[transition-state theory on r2SCAN+rVV10] fluorinated (1̄11)-oriented slab of monoclinic HfO₂ with 18.3 × 10¹⁴ fluorine atoms per cm², ligand transfer F* + Al(CH3)3 → CH3* + AlF(CH3)2, which hands CH3 to a top Hf atom (originally bonded to 5 F and 3 O), 1.31 nm² cell (remark: this method missed its lab check on barriers; a higher saddle may lie on the way; the products lie above the transition state; the starting site has a lower form; the surface is metastable, as it has a lower form): log10 of the gas-surface reaction rate per open site in s⁻¹ at 1 Torr and 150 °C, gas phase as the initial state = 3.3, log10 of the gas-surface reaction rate per open site in s⁻¹ at 1 Torr and 250 °C, gas phase as the initial state = 2.5, log10 of the gas-surface reaction rate per open site in s⁻¹ at 1 Torr and 350 °C, gas phase as the initial state = 2.0, log10 of the unimolecular rate constant in s⁻¹ at 150 °C, adsorbed state to transition state = 7.0, log10 of the unimolecular rate constant in s⁻¹ at 250 °C, adsorbed state to transition state = 7.9, log10 of the unimolecular rate constant in s⁻¹ at 350 °C, adsorbed state to transition state = 8.4
[r2SCAN+rVV10] AlCl₃ on fluorinated α-Al₂O₃(0001) (5.1 terminal and 5.1 bridging F per nm²), coverage 0.73 per nm², intact (remark: not checked against measurements; counts from the monomer, though the vapour can be largely dimers): binding energy to the surface (negative if bound) = -1.60 eV
[r2SCAN+rVV10 + SOC] vacancy of N in free-standing monolayer ZrNCl (β) (remark: a shallow level, mostly set by the cell's size; depends on the cell's size; such values missed their lab check): transition level ε(+/0) measured from the VBM = 1.87 eV, transition level ε(+/0) measured down from the CBM = 0.32 eV, (+1/0) charge transition level relative to the vacuum level = -5.07 eV
[ωB97X-D3(BJ)] gaseous VOCl⁻, quartet, anion of: chlorooxovanadium: harm. freq. (mode 1/3, ascending) = 116 cm^-1, harm. freq. (mode 2/3, ascending) = 325 cm^-1, harm. freq. (mode 3/3, ascending) = 948 cm^-1
[HSE06 on r2SCAN geometries] amorphous gallium zinc oxide with an atomic Ga:Zn ratio of 2:1, H atom (neighbours Ga at 1.63 Å (which has 3 O), Zn at 1.92 Å (3 O); nearest O at 2.65 and 2.71 Å) at an O vacancy holding one H (charge 0; as H on metal; the missing O was bonded to 2 Ga and 1 Zn; nearest metals Zn at 1.9 Å, Ga at 2.0 Å, Ga at 2.5 Å, Ga at 2.7 Å and Ga at 3.2 Å) (remark: a learned potential made the glass; this form is never the stable one in HSE06): site-projected s spin magnetisation (PAW sphere) = 0.006 electrons
[rev-vdW-DF2//r2SCAN+rVV10] Si(100) 2×1 with both atoms of every dimer bearing one H, etch step (*Si)2(*SiH)SiH + HBr(g) → (*Si)2(*SiH)SiBr + H2(g) (HBr replacing H), 1.18 nm² cell (remark: not checked against measurements): energy of adsorption before the reaction step (negative if bound) = -0.17 eV, ΔE_rxn (separated reactants → separated products) = -0.92 eV, final-state energy before desorption, relative to the separated reactants = -0.97 eV, desorption energy of the volatile product = 0.05 eV
[r2SCAN+rVV10] M-phase (P21/c) Hf₀.₅Zr₀.₅O₂ (1̄11) film with 5 layers of metal ions and vacuum on both sides, Hf and Zr in alternate planes, with 1 HCl taken up on each face per 44 Å² cell (remark: not checked against measurements): avg. bond length (cation layer no. 1 from the surface, top/bottom avg.) = 2.148 Å, avg. bond length (cation layer no. 2 from the surface, top/bottom avg.) = 2.135 Å, avg. bond length (cation layer no. 3 from the surface, top/bottom avg.) = 2.134 Å
[RPBE on r2SCAN geometries] TiSi2 (space group Fddd), Ta on Ti's site at the stacking fault on (001), with a shift of 1/4[110], axes b < a < c (remark: not checked against measurements): E_seg at the site nearest the fault plane, negative for binding = -0.052 eV
[r2SCAN+rVV10//rev-vdW-DF2] cyclo-C(CHCH)CHCHCHCHCH adsorption structure on Ru(101̄5) (remark: the same calculation in rev-vdW-DF2 missed its lab check): formation energy ΔEf with respect to gaseous CH₄ and H₂ = 6.26 eV
[transition-state theory on r2SCAN+rVV10 (no better than guessing on published processes)] bare TiN(100) versus amorphous SiO₂ with 4.1 OH per nm², initial uptake of (2,4-dimethylpentadienyl)(ethylcyclopentadienyl)ruthenium after the inhibitor aniline (100 Pa; a layer with a one-molecule gap in each cell wherever it stays), precursor at 10 Pa (remark: this method missed its lab check on sticking probabilities; first steps on ideal surfaces, not a film's selectivity; one patch of a glass that a learned potential made; the slab has a lower form; this approach missed its lab check on selectivity; uptake on SiO2 is rough; uptake on TiN(100) is rough): base-10 logarithm of the TiN(100)-to-SiO₂ uptake rate ratio at 250 °C = -33.2, base-10 logarithm of the TiN(100)-to-SiO₂ uptake rate ratio at 350 °C = -28.9
[r2SCAN+rVV10] Si₀.₅Ge₀.₅(100)-(2×1), with one H on each dimer atom, etch step (*Si)SiF3 + HF(g) → *SiH + SiF4(g) (HF breaking the last Si-Si back bond; once the site has reacted with 2 HF), at a site where one Si atom starts bonded to F at 1.58, F at 1.59, F at 1.59, Si at 2.33 Å, 1.22 nm² cell (remark: one random arrangement of the alloy): ZPE correction to the activation energy from the adsorbed state = -0.12 eV, ZPE correction to the transition-state energy (vs. separated reactants) = -0.06 eV, ZPE correction to the adsorption energy before reaction = 0.06 eV, zero-point contribution to the reaction energy with reactants and products both at infinite separation = 0.02 eV
[optB88-vdW//rev-vdW-DF2] elementary step CoH(PF₃)₂* → Co(PF₃)₂* + H* at the Co/Si-terminated (100) surface of CoSi (remark: this method puts whole depositions too far uphill; a bond is so stretched that an adsorbate may be little more than its pieces): ΔrE for separately adsorbed species = 0.20 eV